Compound, Symmetry, Case, Method, Result
Li2OsCl6, R-3, "isolated sheet, 2L", r2SCAN+rVV10, mean distance to the nearest neighbour 2.379 Å; height between the outermost atoms 8.400 Å; mean spacing of the layers 5.712 Å
AuCu2Zn, -, "(100) surface slab, approx. thickness 8 Å, Ag instead of the outermost Au", DFT-PBEsol, mean distance to the nearest neighbour 2.575 Å; height between the outermost atoms 5.812 Å; distance from a replaced site to the nearest atom of the rest of the film 2.659 Å
CsTl2NbTe4, I-42m, "(100) surface, 12.3 Å film", DFT-HSE06, mean distance to the nearest neighbour 2.928 Å; distance between the film's outermost nuclei 11.30 Å; shortest distance between two atoms 2.582 Å
Ti2FeIr(110), Fm-3m, film thickness 4.3 Å, DFT-PBEsol, mean distance to the nearest neighbour 2.416 Å; distance between the film's outermost nuclei 2.123 Å; shortest distance between two atoms 2.384 Å
HfZr2STe5, Cm, "isolated sheet, 1-layer slab", r2SCAN+D3(BJ), mean distance to the nearest neighbour 2.774 Å; height between the outermost atoms 3.670 Å; lattice constant a 3.917 Å; lattice constant b 20.44 Å
Y3Rh2Au3(10-10), P-62m, film thickness 12.3 Å, DFT-r2SCAN, mean distance to the nearest neighbour 2.792 Å; distance between the film's outermost nuclei 10.75 Å; shortest distance between two atoms 2.735 Å
Au4In3Sb3(11-20), P3m1, film thickness 4.6 Å, DFT-PBEsol, mean distance to the nearest neighbour 2.714 Å; distance between the film's outermost nuclei 3.251 Å; shortest distance between two atoms 2.681 Å
Zr2Co2Au, P4/mbm, "(100) surface, 10.3 Å film", DFT-r2SCAN, mean distance to the nearest neighbour 2.561 Å; distance between the film's outermost nuclei 8.966 Å; shortest distance between two atoms 2.479 Å
CdIn4Sb4S, R3m, "(11-20) surface, 9.1 Å film", DFT-r2SCAN, mean distance to the nearest neighbour 2.719 Å; distance between the film's outermost nuclei 7.709 Å; shortest distance between two atoms 2.447 Å
hafnium monoboride(001), Cmcm, film thickness 11.2 Å, DFT-r2SCAN, mean distance to the nearest neighbour 2.137 Å; distance between the film's outermost nuclei 9.778 Å; shortest distance between two atoms 1.778 Å
orthorhombic Cu2GeSe3, Imm2, "(010) surface, 17.5 Å film", DFT-r2SCAN, mean distance to the nearest neighbour 2.361 Å; distance between the film's outermost nuclei 15.83 Å; shortest distance between two atoms 2.324 Å
FeCo4Pt5(110), Pmmm, film thickness 6.5 Å, DFT-r2SCAN, mean distance to the nearest neighbour 2.600 Å; distance between the film's outermost nuclei 4.361 Å; shortest distance between two atoms 2.590 Å
IrNi4, -, "(100) surface slab, approx. thickness: 8 Å, orientation: {310} (parent cubic basis), substitution: Cu for outermost Ni", DFT-PBEsol, mean distance to the nearest neighbour 2.446 Å; height between the outermost atoms 7.670 Å; distance from a replaced site to the nearest atom of the rest of the film 2.427 Å
Hf2TaS5Te, Cm, "sheet, 1 layer", r2SCAN+D3(BJ), mean distance to the nearest neighbour 2.536 Å; height between the outermost atoms 3.446 Å; lattice constant a 3.585 Å; lattice constant b 18.68 Å
TaNi2Te2, Pnma, "isolated sheet, 2L", r2SCAN+D3(BJ), mean distance to the nearest neighbour 2.501 Å; height between the outermost atoms 14.06 Å; mean spacing of the layers 8.624 Å
HfAu4Ga, -, "(100) film, about 7 Å thick ({110} on the underlying tetragonal axes), with Ag for the outermost Au", DFT-PBEsol, mean distance to the nearest neighbour 2.796 Å; height between the outermost atoms 5.068 Å; distance from a replaced site to the nearest atom of the rest of the film 2.822 Å
Au2In6Sn, P-3m1, "(10-10) surface, 12.1 Å film", DFT-r2SCAN, mean distance to the nearest neighbour 2.833 Å; distance between the film's outermost nuclei 10.80 Å; shortest distance between two atoms 2.705 Å
NbSiSe, P4/nmm, "isolated sheet, 3L", r2SCAN+D3(BJ), mean distance to the nearest neighbour 2.583 Å; height between the outermost atoms 25.15 Å; mean spacing of the layers 9.358 Å
KTlCu2Cl4(010), I222, film thickness 18.4 Å, DFT-r2SCAN, mean distance to the nearest neighbour 2.381 Å; distance between the film's outermost nuclei 17.87 Å; shortest distance between two atoms 2.112 Å
InAuCuBi(11-20), P3m1, film thickness 6.5 Å, DFT-r2SCAN, mean distance to the nearest neighbour 2.656 Å; distance between the film's outermost nuclei 4.633 Å; shortest distance between two atoms 2.591 Å
HfRh2Al5(100), I4/mmm, film thickness 10.1 Å, DFT-r2SCAN, mean distance to the nearest neighbour 2.553 Å; distance between the film's outermost nuclei 8.228 Å; shortest distance between two atoms 2.436 Å
Au5Sn2Sb2, C2/m, "(010) surface, 6.7 Å film", DFT-PBEsol, mean distance to the nearest neighbour 2.720 Å; distance between the film's outermost nuclei 5.392 Å; shortest distance between two atoms 2.668 Å
diyttrium carbide(001), Fd-3m, film thickness 7.7 Å, DFT-r2SCAN, mean distance to the nearest neighbour 2.407 Å; distance between the film's outermost nuclei 5.298 Å; shortest distance between two atoms 2.387 Å
Ta2NbC3(10-10), P-3m1, film thickness 10.9 Å, DFT-r2SCAN, mean distance to the nearest neighbour 2.119 Å; distance between the film's outermost nuclei 9.716 Å; shortest distance between two atoms 2.012 Å
Sn3Te2S4, -, isolated sheet, DFT-r2SCAN, mean distance to the nearest neighbour 2.642 Å; height between the outermost atoms 3.658 Å; lattice constant a 6.614 Å; lattice constant b 11.45 Å; mean distance from Te to its 3 nearest neighbours 2.907 Å
Rb2KRhCl6, P-3m1, "(11-20) surface, 10.5 Å film", DFT-HSE06, mean distance to the nearest neighbour 2.598 Å; distance between the film's outermost nuclei 10.33 Å; shortest distance between two atoms 2.343 Å
AuGaSe2(010), Pna2_1, film thickness 8.5 Å, DFT-PBEsol, mean distance to the nearest neighbour 2.427 Å; distance between the film's outermost nuclei 7.898 Å; shortest distance between two atoms 2.402 Å
Ag5F3Br2(100), C2/m, film thickness 5.1 Å, DFT-PBEsol, mean distance to the nearest neighbour 2.483 Å; distance between the film's outermost nuclei 3.317 Å; shortest distance between two atoms 2.304 Å
AgHg2AlSe4(100), I-42m, film thickness 12.0 Å, DFT-HSE06, mean distance to the nearest neighbour 2.456 Å; distance between the film's outermost nuclei 12.47 Å; shortest distance between two atoms 2.361 Å
molybdenum diarsenide(010), C2/m, film thickness 4.9 Å, DFT-r2SCAN, mean distance to the nearest neighbour 2.555 Å; distance between the film's outermost nuclei 3.595 Å; shortest distance between two atoms 2.508 Å
CrAl4, -, "(101) surface slab, t_film ≈ 12 Å, surface ∥ parent {215}_tet, Au replacing the outermost Al", DFT-PBEsol, mean distance to the nearest neighbour 2.602 Å; height between the outermost atoms 11.39 Å; distance from a replaced site to the nearest atom of the rest of the film 2.564 Å
Ga2NAs, R3m, "(11-20) surface, 3.6 Å film", DFT-r2SCAN, mean distance to the nearest neighbour 1.992 Å; distance between the film's outermost nuclei 2.832 Å; shortest distance between two atoms 1.857 Å